Task: estimate the r²SCAN result for an ordered substitutional alloy with Al occupying 1/8 of the Ga sites in gallium monoarsenide (GaAs) (F-43m) (Ga7AlAs8 (F-43m), uncharged cell, stretched in the [111] direction with all other strains free to relax).
Answer: distance between the Ga-As neighbours that the load stretches most (at 0% tensile strain) 2.457 Å, distance between the Ga-As neighbours that the load stretches most (at 1% tensile strain) 2.472 Å, distance between the Ga-As neighbours that the load stretches most (at 2.5% tensile strain) 2.497 Å, distance between the Ga-As neighbours that the load stretches most (at 5% tensile strain) 2.543 Å, distance between the Ga-As neighbours that the load stretches most (at 7.5% tensile strain) 2.595 Å and distance between the Ga-As neighbours that the load stretches most (at 10% tensile strain) 2.658 Å